| Crystal | Case | Functional | Remark | Result |
|---|---|---|---|---|
| organosilicate glass (SiCOH) with one methyl group to each Si (modelled as Si22C22O33H66) | reaction Si-O + H2S → Si-SH + H-O of one molecule with one Si-O bond, at one 1.63 Å bond picked as typical, with the attacked Si bonded to 3 O and 1 C, and the leaving O to 2 Si at an angle of 133° to the bond, with the molecule beside it, before it reacts | r²SCAN+rVV10 | the glass is a bond-switching model | Si(attacked)–O(leaving) distance 1.63 Å; Si–S distance (attacked atom to the molecule's S) 4.03 Å; S(molecule)–H(transferred) distance 1.34 Å; distance d(O–H) between the leaving and transferred atoms 2.66 Å |
| clean Si(001)-2×1 | band of the bend of SiH bonded to two Si and Sn (the lower in wavenumber of 2 such; one mode per cell) at the reacting site after the step SiH4(g) → SiH3* + H* (at the two atoms of one dimer (bare Si and bare Sn)), 2.4 nm² cell | rev-vdW-DF2 | not checked against measurements; the product may have lower forms | integrated IR absorption intensity per cell, polarised along the surface normal 0.3 km/mol |